Simulation summary

We ran DFT-r2SCAN on a dilute Ge impurity in Ti2GaC MAX phase (No. 194) and found that its E_sol(Ge_C) is 2.08 eV, its solution energy of Ge on the C site at saturation is 3.29 eV and its misfit volume of substitutional germanium on the carbon sublattice is 14.2 Å^3. When a dilute Ge solute in Ti3AlC2 (P63/mmc) is calculated with DFT-PBEsol, the E_sol(Ge_C) is 2.00 eV, the solution energy of Ge on the C site at saturation is 3.40 eV and the misfit volume of substitutional germanium on the carbon sublattice is 13.3 Å^3. We ran DFT-r2SCAN on a dilute Ge impurity in Ti3NbC2 (No. 166) and found that its E_sol(Ge_C) is 0.78 eV, its solution energy of Ge on the C site at saturation is 2.83 eV and its misfit volume of substitutional germanium on the carbon sublattice is 10.2 Å^3.